DFT results

According to GGA-PBEsol, cubic MnCo7 in Fm-3m, No. 225 has a N(E) within ~0.2 eV of E_F of 1.441 states/eV per atom, a spin polarization ratio near the Fermi energy of -18.13 %, a Hill-averaged shear modulus G_H of 114.2 GPa, a Hill Young's modulus E_H of 286.2 GPa, a c11 of 281.7 GPa and a c12 of 148.8 GPa.

According to HSE, trigonal BaLaAg2Zn2 in P-3m1, No. 164 has a c33 of 37.08 GPa, a c44 of 8.97 GPa, a Poisson's ratio from the Hill-averaged bulk and shear moduli of 0.407, a longitudinal wave speed c_L in a polycrystal of 2.726 km s⁻¹, a S-wave velocity of the polycrystalline material of 1.079 km s⁻¹ and a Θ_D (elastic) of 121.3 K.

According to GGA-PBEsol, tetragonal BaSc2Y in P4/mmm, No. 123 has a minimum optical phonon frequency ω_min at the Γ point (imaginary modes negative) of 62.76 cm⁻¹.

At the r²SCAN level, rhombohedral AlBN2 in R3m, No. 160 (remark: doubtful) shows a c-axis component of the lattice thermal conductivity tensor at 300 K of 34.35 W/(m K).